AM05 predicts that Li2HgGeS3Se [P1] (P1 order with 50% unlike pairs) (remark: doubtful: it includes the strain energy of another functional's geometry) has an energy relative to the Cm order of 8.349 meV/atom.
rev-vdW-DF2 predicts that Sn₂S₃Se [P-1] (remark: doubtful: it relaxed to a cell whose proportions differ from the given one's by over 8%) has an energy relative to the Cm order of -1.952 meV/atom.
hybrid DFT (HSE06) predicts that NaLi₃O₄ [P-1] (P-1 atomic arrangement with 56% mixed pairs) (remark: doubtful: it includes the strain energy of another functional's geometry) has an energy relative to the Cm order of -34.99 meV/atom.
DFT (r2SCAN) predicts that Ru₂PdNiSiGe₃ [P1] (P1 atomic arrangement with 17% mixed pairs) (remark: doubtful: a label or description may not fit the structure that was computed) has an energy relative to the Cm order of -5.845 meV/atom.